* BaAuP [P-3m1, #164], neutral V_P, simulation box of 54 atoms: HSE06 N(E) within ~0.4 eV of E_F 0.181 states/eV per atom
* famatinite Cu3SbS4, Te_Cu (site 1 of 2), sublattice concentration 1/12: r2SCAN N(E) within ~0.4 eV of E_F 0.328 states/eV per atom
* Ta3V2C5 [R-3m]: PBEsol N(E) within ~0.4 eV of E_F 0.429 states/eV per atom
* La2InSi2 [P4/mbm, #127], Ga_Si, sublattice concentration 1/12: PBEsol N(E) within ~0.4 eV of E_F 0.461 states/eV per atom